CaSn$_{2}$RuS$_{6}$O$_{24}$ [#146] by HSEsol -> average volume per atom 13.8 A^3/atom
Tl$_{2}$Te (thallium(I) telluride) [#194] by r²SCAN -> calculated density 7.98 g/cc, decomposition energy (negative if stable) 22 meV/atom, cohesive energy E$_{c}$ 2.49 eV/atom, total density of states (TDOS) at E$_{F}$ 0.02 per eV per atom; vs experiment: Tl2Te (C2/c): cohesive energy = 2.22 eV per atom (heats of formation)
Mo$_{8}$Nb$_{12}$Sc$_{2}$Pd$_{7}$Se$_{8}$S$_{32}$ [#160] by r²SCAN -> decomposition energy (negative if stable) 61 meV/atom, total density of states (TDOS) at E$_{F}$ 0.27 per eV per atom
TaUC$_{2}$ [#62], (112) facet by r²SCAN -> surface energy per unit area 2.41 J/m²
Sr$_{4}$GeTe$_{2}$ [#122], (100) facet by r²SCAN+rVV10 -> surface energy per unit area 0.62 J/m²
Ti$_{2}$CO [#166], (10$\bar{1}$4) facet, slab: large by the study of adsorption in BEEF-vdW (on RPBE's structures) -> BEEF-vdW ensemble spread of the H* binding energy 0.20 eV
HfAgCsSe$_{2}$S [#11] by r²SCAN+rVV10 -> bulk modulus 37 GPa
NiRu4Al5 [P4/m] by r²SCAN -> calculated density 7.63 g/cc, decomposition energy (negative if stable) 8 meV/atom, cohesive energy E$_{c}$ 5.53 eV/atom, total density of states (TDOS) at E$_{F}$ 0.64 per eV per atom
Hf$_{7}$AuO$_{16}$ [#1] by r²SCAN (remark: the magnetic order is undecided) -> net spin moment 0.04 μB/atom
Ga$_{6}$YSb$_{3}$Se$_{6}$ [#186] by r²SCAN+rVV10 -> E$_{form}$ -0.71 eV/atom
ZnGeSe3 [P2221], (210) surface by r²SCAN -> surface energy per unit area 0.44 J/m²
LiSn$_{2}$O$_{6}$H$_{3}$ [#8], (100) facet by r²SCAN+rVV10 -> surface energy per unit area 1.00 J/m²
Sn$_{5}$Zn$_{5}$MnSiSb$_{3}$As$_{9}$ [#1] by HSE06 -> calculated band-gap energy 0.66 eV
Hf$_{12}$N$_{13}$ [#2] by r²SCAN -> calculated density 12.94 g/cc, decomposition energy (negative if stable) 10 meV/atom, cohesive energy E$_{c}$ 7.45 eV/atom, total density of states (TDOS) at E$_{F}$ 0.25 per eV per atom
KSr9Cu9P9 [R3m] by r²SCAN+rVV10 (remark: the magnetic order is undecided) -> largest atom-resolved magnetic moment 0.06 Bohr magnetons, μ_0M_s 0.01 T, absolute DOS spin polarization at E$_{F}$ 10 %
Zr2NiP2 [P63/mmc] by r²SCAN -> E$_{form}$ -1.42 eV/atom